Simulation summary

1. VCrB3 in Cmcm: r2SCAN elastic modulus c11 480 GPa, elastic modulus c12 103 GPa, elastic modulus c13 107 GPa, elastic modulus c22 640 GPa, elastic modulus c23 85.4 GPa, elastic modulus c33 634 GPa
2. SrLa3Ti4O12 in P1: r2SCAN+U elastic modulus c11 235 GPa, elastic modulus c12 134 GPa, elastic modulus c13 99.8 GPa, elastic modulus c22 291 GPa, elastic modulus c23 126 GPa, elastic modulus c33 278 GPa
3. distorted inverse spinel LiCuVO4: r2SCAN elastic modulus c44 57.1 GPa, elastic modulus c55 45.2 GPa, elastic modulus c66 59.0 GPa
4. W2OF8 in P1: r2SCAN+U+rVV10 elastic modulus c11 33.6 GPa, elastic modulus c12 10.3 GPa, elastic modulus c13 18.1 GPa, elastic modulus c22 37.6 GPa, elastic modulus c23 19.7 GPa, elastic modulus c33 125 GPa
5. CaAsP in C2: r2SCAN elastic modulus c46 -5.3 GPa
6. Ho3Ag3Ga8 in Immm: r2SCAN elastic modulus c44 62.3 GPa, elastic modulus c55 47.8 GPa, elastic modulus c66 70.3 GPa
7. InAl3P4 in P-43m: r2SCAN elastic modulus c11 126 GPa, elastic modulus c12 63.6 GPa, elastic modulus c44 60.0 GPa
8. Ca3Cu7Zn2 in R-3m: r2SCAN elastic modulus c11 105 GPa, elastic modulus c12 65.7 GPa, elastic modulus c13 62.7 GPa, elastic modulus c33 134 GPa, elastic modulus c44 30.9 GPa, elastic modulus c14 4.2 GPa